First-principles data

NbB2 (niobium diboride) (P6/mmm), migration of the Sb interstitial by DFT (r2SCAN) → magnetic moment of Sb in the lowest-energy state 0 μB, relaxation volume Ω_rel of the lowest-energy state 32.2 Å3, minimum Sb-B distance in the ground state 2.12 Å, minimum Sb-Nb distance in the ground state 2.67 Å